First-principles data

Within r2SCAN shifted to the HSE06 gap, K3Cr(CN)6 (space group No. 14) is found to have a refractive index in the long-wavelength limit of 1.60, a high-frequency relative permittivity of 2.56, an index of refraction at 589 nm of 1.62, a long-wavelength Δn of 0.011, a birefringence at a wavelength of 589 nm of 0.012 and a V_d of 37. Experimentally, it has a refractive index of 1.5244 (at 589 nm, middle principal value).

Pb4Bi2S7 (space group No. 166) was studied in r2SCAN shifted to the HSE06 gap+SOC, where its refractive index in the long-wavelength limit equals 4.20, its high-frequency relative permittivity equals 17.6, its index of refraction at 589 nm equals 4.50, its long-wavelength Δn equals 0.197, its birefringence at a wavelength of 589 nm equals 0.121 and its energy at which direct absorption first reaches 1 per micrometre equals 0.54 eV.